DFT results

rev-vdW-DF2 gives interstitial O in the Ru(0001) subsurface (energetically most favourable site up to 2.15 Å into the slab, at 1.7 O atoms per square nanometre) a vibrational frequency of O in the fixed host (lowest of three modes) of 544 cm⁻¹, a vibrational frequency of O in the fixed host (middle of three modes) of 547 cm⁻¹ and a vibrational frequency of O in the fixed host (highest of three modes) of 735 cm⁻¹.
r2SCAN+rVV10//rev-vdW-DF2 gives SiH<sub>3</sub>SiH* → SiH<sub>3</sub>* + SiH* over the Si-terminated (011) facet of RhSi (MnP-type structure, b < a < c) (remark: the same calculation in rev-vdW-DF2 missed its lab check) an activation barrier from the adsorbed reactant of 0.61 eV.
RPBE gives atomic H adsorbed on W(110), with half a layer of O in threefold hollows (2×1) (θ = 0.88 nm⁻²) (remark: not checked against measurements) an adsorption energy (negative if bound) of -2.63 eV and an adsorption energy (against half a free H2 molecule) of -0.34 eV.
HISS gives sulfur replacing silicon (S<sub>Si</sub>) in 4H-carborundum (Si k-site, spin moment 0 μB at q = 0, 1 μB at q = -1, not the ground-state structure at q = 0 but a metastable one) (remark: such barriers missed their lab check, and real ones can be far lower) a classical capture barrier from the configuration-coordinate curves (electron capture at charge 0) of 0.01 eV and a Marcus capture barrier (electron capture at charge 0) of 0.02 eV.
r2SCAN gives a single H2O inserted into amorphous In-Ga-Zn oxide (1:1:4 cation ratio) as an intact molecule or an OH pair (at a site beside a void where it rests at charge 0 as two hydroxyls, with O bonded to In at 2.12 Å, In at 2.23 Å, and O bonded to Zn at 1.97 Å, In at 2.20 Å, Zn at 2.43 Å) (remark: a learned potential made the glass; not checked against measurements, and a related check on crystals missed; one site in one model; includes a lasting rearrangement of the glass) an energy as two hydroxyls less that as the whole molecule of -0.52 eV.
r2SCAN+rVV10//rev-vdW-DF2 gives the reaction Ta(NH)Br3* → TaNBr3* + H* on N-terminated ε-TaN(10-11) (remark: this method puts whole depositions too far uphill) a reaction energy (each species adsorbed separately) of -1.22 eV.
RPBE//rev-vdW-DF2 predicts that an adlayer of NO on Si-terminated TiSi(210) (axes b < c < a) (0.97 nm² cell) (remark: not checked against measurements; the surface itself rearranges; a forced packing, past saturation) has a mean adsorption energy per adsorbate (negative if bound) (13.3 per nm²) of -1.03 eV.
harmonic transition-state theory on r2SCAN+rVV10//rev-vdW-DF2 predicts that the reaction Mo(PhMe)* → Mo* + PhMe* on Mo(110) (remark: the same calculation in rev-vdW-DF2 missed its lab check on barriers) has a log10 of the forward rate constant in s⁻¹ (200 °C) of 7.9, a log10 of the forward rate constant in s⁻¹ (300 °C) of 8.8, a log10 of the forward rate constant in s⁻¹ (400 °C) of 9.5 and a log10 of the backward rate constant in s⁻¹ (300 °C, per site at unit coverages) of 8.6.
ωB97M-V/SMD//B3LYP-D4 predicts that Si(NH<sub>2</sub>)F<sub>2</sub>-NHSiH<sub>3</sub> in water (initial state, bond at the dash not yet attacked) has a Si-N Wiberg bond order (bond to the leaving group) of 0.83, an intrinsic atomic orbital charge on the central Si of 1.97 e, an intrinsic atomic orbital charge on the leaving N of -1.21 e, a HOMO energy of -10.246 eV and a LUMO energy (may be a diffuse state) of 0.798 eV.
LDA gives a parallel bilayer of MoSe2 in AbA BcB stacking (sites lettered from the bottom, anions in capitals, in an applied vertical field D/ε0, positive upward, atoms held fixed, steps are vacuum above minus below, without the applied field's own drop) (remark: not checked against measurements) an electrostatic potential step at -2 V/nm of -2321.3 mV, an electrostatic potential step at -1 V/nm of -1195.6 mV, an electrostatic potential step at -0.4 V/nm of -520.2 mV, an electrostatic potential step at 0 V/nm of -69.8 mV, an electrostatic potential step at 0.4 V/nm of 380.6 mV and an electrostatic potential step at 1 V/nm of 1055.8 mV.
RPBE//PBE0-D3(BJ) predicts that the gas-phase reaction Nb(CH3)3Cl2 → Nb(CH2)(CH3)Cl2 + CH4 (remark: the same calculation in ωB97M-V missed its lab check on main-group barriers) has an activation enthalpy at 298 K (one step) of 136.2 kJ/mol.
r2SCAN gives an In atom (bonded to 5 O; 3.95 Å from the defect) at interstitial H (charge +1; as a hydroxyl; nearest metals Ga at 2.4 Å, In at 2.6 Å, In at 2.9 Å, Zn at 3.0 Å and Ga at 3.1 Å) in a-In–Ga–Zn–O with cation ratio In:Ga:Zn = 2:3:1 (remark: not checked against measurements; a learned potential made the glass; includes a lasting rearrangement of the glass; without the cell's charged background, about 0.2 eV higher per unit of positive charge; with the core hole its sign may differ) an initial-state In 1s binding-energy shift (relative to its element's mean in the defect-free film) of 0.59 eV and an initial-state In 1s binding-energy shift (relative to the same atom without the defect) of 0.14 eV.